Simulation summary

Calculations on a two-dimensional structure of GaTlTeS in R3m (layer number N = 1) with PBEsol+D3(BJ)-ATM yield a heat of formation of -0.1 eV/atom.
With rSCAN, we obtain for KCsTeCl6 in F-43m (remark: doubtful: it includes the strain energy of another functional's geometry) a heat of formation of -1.5 eV/atom.
With DFT-PBEsol, we obtain for ZnSiN2 in R3m (remark: doubtful) a heat of formation of -0.6 eV/atom.
With DFT (r2SCAN), we obtain for NbTi3C2 in Imm2 a heat of formation of -0.7 eV/atom.
Calculations on Si2GeN4 in P21/m with SevenNet-l3i5 (machine-learned potential) yield a heat of formation of -0.8 eV/atom.
Calculations on a sheet of Sb2SeTe2 in R3m (1 layer) with r²SCAN+D4 (remark: doubtful: it includes the strain energy of another functional's geometry) yield a heat of formation of -0.1 eV/atom.
With DFT (LDA), we obtain for ordered GeS0.25Te0.75 in Pm (remark: doubtful: it includes the strain energy of another functional's geometry) a heat of formation of -0.1 eV/atom.
Calculations on PdPt3Ge2Si2 in Cc with PET-OMAD-S (machine-learned potential) yield a heat of formation of -0.6 eV/atom.
Calculations on YTe3 (yttrium tritelluride) in Cmcm with PBE+D3(BJ) yield a heat of formation of -1.0 eV/atom.
Experiment gives Ta2C (P-3m1) a formation enthalpy of -51 kcal/mol, or -0.737 eV/atom (298 K). Calculations on α-Ta2C in P-3m1 with SCAN (remark: doubtful: it includes the strain energy of another functional's geometry) yield a heat of formation of -0.6 eV/atom.
With DFT-PBEsol, we obtain for Ag5Mg2 in Immm a heat of formation of -0.1 eV/atom.
Calculations on VMoN2 in P-6m2 with DFT (LDA) (remark: doubtful: it includes the strain energy of another functional's geometry) yield a heat of formation of -1.2 eV/atom.